Simulation summary

formula & space group & system & theory & remark & VBM depth below vacuum [eV] \\
\hline
Sb$_6$SSe$_3$Te$_5$ & No. 8 & two-dimensional crystal, 2 layers & HISS & doubtful & 5.23 \\